Calculated properties

1. Rh2CoFeTi8 (space group I4/mmm, #139): DFT (LDA) (remark: doubtful: it includes the strain energy of another functional's geometry) formation energy referenced to the P4/mmm phases of Ti4CoRh and Ti4FeRh 1.192 meV per atom